First-principles data

According to DFT (LDA), orthorhombic Co5Fe3 (Pmm2, #25) (remark: doubtful: it includes the strain energy of another functional's geometry) has a formation energy of 0.12 eV per atom.